Calculated properties

amorphous SiO2 surface bearing 4.1 OH groups per nm², reaction O-H* + AlHMe2 → O-AlHMe* + CH4 (AlHMe2 = hydridodimethylaluminium) at a full inhibitor layer of (dimethylamino)trimethylsilane (bound by SiMe3(NMe2) + H* → SiC3H9* + C2H7N; 2.8 per nm²), less one molecule per cell,, 1.45 nm² surface unit cell, gas-phase pressure of 10 Pa
functional: transition-state theory on rev-vdW-DF2//r2SCAN+rVV10
remark: not checked against measurements; one patch of a glass that a learned potential made; the slab has a lower form; with estimated vibrations
Ea(from adsorbed state, 250 °C) in the Arrhenius rate law: 0.66 eV
log10 k_fwd (k_fwd in s⁻¹, adsorbed reactant) at 250 °C: 6.9
log10 kr (reverse reaction, kr in s⁻¹) at 250 °C: -10.4
Ea for desorption of the gaseous product (Arrhenius, 250 °C): 0.08 eV
lg(k_des/s⁻¹) for gaseous product desorption, T = 250 °C: 12.1
log10 γ (γ = reaction probability per collision) at 250 °C: -4.5

amorphous Si3N4 surface with 4.3 NH2 nm⁻² and 4.3 NH nm⁻², reaction C4H7O2* + H2O → nPrCOOH + OH* at a full inhibitor layer of butanoic acid (bound by nPrCOOH + NH2* → C4H7O2* + NH3; 4.3 per nm²), 1.16 nm² surface unit cell, gas-phase pressure of 10 Pa
functional: transition-state theory on rev-vdW-DF2//r2SCAN+rVV10
remark: r2SCAN+rVV10 missed its lab check on layers' densities and losses; a higher saddle may lie on the way; a lower path may exist; an unconfirmed saddle; its edge-sharing tetrahedra may be unusually reactive; one patch of a glass that a learned potential made; the slab has a lower form; with estimated vibrations
Ea(from adsorbed state, 250 °C) in the Arrhenius rate law: 0.92 eV
log10 k_fwd (k_fwd in s⁻¹, adsorbed reactant) at 250 °C: 5.8
log10 kr (reverse reaction, kr in s⁻¹) at 250 °C: 7.2
log10 γ (γ = reaction probability per collision) at 250 °C: -5.3